compound  system  theory  remark  additional specific resistance due to the solute [fΩ m²]  resistance-area product [fΩ m²]  average electron reflection coefficient [%]  ballistic Landauer conductance per unit area [×10¹⁵ S/m²]
Si-decorated Σ17 [001](530) symmetric tilt GB of bcc-W  interstitial, 3.42 solute atoms/nm²  PBEsol with spin–orbit coupling + Landauer transport  the same calculation in r2SCAN missed its lab check on pure metals' clean boundaries; the solute changed the boundary's structure; the functionals differ widely on the added resistance; may not be converged  0.080  1.70  57.1  0.3357